Simulation summary

compound; symmetry; system; functional; remark; result
AuCuSn2(11-20) surface; P-3m1; 4.3-Å-thick slab; PET-OMat-S (machine-learned potential); -; surface formation energy 0.64 J m⁻²
Al3In2BN6; P1; -; PBE+D3(BJ); -; reciprocal of the direction-averaged inverse hole effective mass 1.825 mₑ
delta-WN(11-20) surface; P-6m2; 5.7-Å-thick slab; PBEsol; -; electronic density of states near the Fermi level (within about 0.2 eV) 0.340 states/eV per atom
TaNbN; P4/nmm; neutral Ta monovacancy, 24-atom supercell, elemental reference states; SevenNet-l3i5 (machine-learned potential); doubtful: it relaxed to a cell whose proportions differ from the given one's by over 8%; defect formation energy 2.08 eV
ReMoO6; P4/nmm; Ta-for-Re substitution, site fraction 1/4; r2SCAN+SOC; doubtful: it includes the strain energy of another functional's geometry; ΔE_sub -3.87 eV
layered hexagonal AlN(11-20) surface; P6_3/mmc; 9.9-Å-thick slab; RPBE; doubtful: it includes the strain energy of another functional's geometry; surface formation energy 1.72 J m⁻²
WP; P-6m2; -; r²SCAN; -; electronic density of states near the Fermi level (within about 0.4 eV) 0.357 states/eV per atom
TiNbMo2(010) surface; Imm2; 4.4-Å-thick slab; PBE; doubtful: it includes the strain energy of another functional's geometry; surface formation energy 2.37 J m⁻²